Calculated properties

## monoclinic SrCaLaSbO6 in Pc, holes
HSE06 + spin-orbit coupling results
remark: The holes are so heavy that they may hop rather than move in bands, which the calculation assumes
Seebeck coefficient at 600 K (doping 1e+18 per cm³): 817 μV/K
Seebeck coefficient at 600 K (doping 1e+19 per cm³): 619 μV/K
Seebeck coefficient at 600 K (doping 1e+20 per cm³): 420 μV/K
Seebeck coefficient at 600 K (doping 1e+21 per cm³): 223 μV/K

## MgGa2Te4 in I-4
r2SCAN+rVV10 and r2SCAN results
strongest Raman line: 99 cm-1
strongest Raman line percent of area: 51
strongest Raman line efficiency: 7300 ×10⁻⁹ per cm per sr
total Raman efficiency: 14000 ×10⁻⁹ per cm per sr
mean electronic permittivity: 7.73